First-principles data

formula	symmetry	functional	result
La₃AuO₆	P2/m	DFT-r2SCAN	calculated slope of the minimum direct gap vs. ln(V/V0) -3.29 eV; bulk modulus −V(∂P/∂V) 116 GPa
SrAl4Se7	Pmn21	r²SCAN+rVV10	calculated slope of the minimum direct gap vs. ln(V/V0) 2.88 eV; bulk modulus −V(∂P/∂V) 23.2 GPa
Ti2VSe4	C2/m	DFT-r2SCAN	calculated slope of the minimum direct gap vs. ln(V/V0) 1.36 eV; volume scaling exponent of the magnetic moment 1.01; bulk modulus −V(∂P/∂V) 67.1 GPa
La₂CoScO₆	Fm3̄m	r²SCAN+U	calculated slope of the minimum direct gap vs. ln(V/V0) -2.42 eV; bulk modulus −V(∂P/∂V) 197 GPa